Calculated properties

formula, symmetry, system, theory, remark, result
Fe2ErSi2, "I4/mmm, tetragonal", -, MACE-MPA-0 (machine-learned potential), -, enthalpy of formation -0.69 eV/atom
AlGaS2Se (010), "Cm, monoclinic", d_slab = 9.3 Å, WC, doubtful: it includes the strain energy of another functional's geometry, surface energy per unit area 0.54 J/m²
SnNbHfS6, "P312, trigonal", "free-standing 2D crystal, layer number N = 1", HSE06+D3(BJ), doubtful: it includes the strain energy of another functional's geometry, enthalpy of formation -1.00 eV/atom
MgCaSrP2 (110), "Cmc21, orthorhombic", d_slab = 8.2 Å, DFT (LDA), -, computed smallest direct gap 0.888 eV
AgHfGe2, "P4/nmm, tetragonal", -, r2SCAN+rVV10, -, volume per atom 17.5 Å^3/atom
BiCd2YO6, "R3, rhombohedral", "neutral Cd vacancy (V_Cd) (site 1 of 2), supercell of 40 atoms", mBJ, -, total magnetic moment per cell 2 μ_B; highest spin magnetic moment among all atomic sites 0.433 μ_B
GaCdSbTe, "R3m, rhombohedral", -, PET-OMAD-S (machine-learned potential), -, enthalpy of formation -0.23 eV/atom
TiSi2C3, "P3m1, trigonal", -, DFT-PBEsol, -, direction-averaged hole mass mh (harmonic mean) 0.744 m_e; polycrystalline shear modulus in the Voigt-Reuss-Hill approximation 80.42 GPa; Young's modulus (Voigt–Reuss–Hill average) 212.7 GPa; elastic modulus C11 390.3 GPa; elastic modulus C12 114.0 GPa
SnWTa2, "Ama2, orthorhombic", -, HSEsol, doubtful: it includes the strain energy of another functional's geometry, mixing energy relative to W3Sn and Ta3Sn in the Pm-3n structure -90.01 meV/atom
Ti5Rh, P4/mmm, "Mn substituting for Ti (next to 1 Rh and 12 Ti), 1 in 20", MS-PBEl, -, density of states N(E) averaged over approximately EF ± 0.4 eV 1.166 states/eV per atom
NaGeP (10-10), "P63mc, hexagonal", d_slab = 12.5 Å, DFT (r2SCAN), -, conduction band minimum below the vacuum level 3.67 eV
Pt4CoFe3 (110), "P4/mmm, tetragonal", d_slab = 9.5 Å, WC, -, density of states N(E) averaged over approximately EF ± 0.2 eV 1.007 states/eV per atom; spin polarisation in the vicinity of the Fermi level -57.40 %; highest spin magnetic moment among all atomic sites 3.235 μ_B
KSnH, P-1, -, HISS, -, computed maximum gap around the Fermi energy 1.021 eV; computed energy gap between occupied and unoccupied states 1.021 eV
Cu5CoTi6 (010), "Cmm2, orthorhombic", d_slab = 6.5 Å, optPBE-vdW, doubtful: it includes the strain energy of another functional's geometry, surface energy per unit area 1.76 J/m²
GaAlCr12Ge2, "Fm-3, cubic", -, PBEsol+DMFT, -, largest paramagnetic-state d-shell local moment at long times 0.164 μ_B; max. d-shell μ_inst 1.969 μ_B; quasiparticle mass renormalization 1.284
In3As2Sb, "P-3m1, trigonal", "neutral Sb on the As site (Sb_As), 24-atom supercell, referenced to the pure elements", DFT-PBEsol, -, defect formation energy 0.30 eV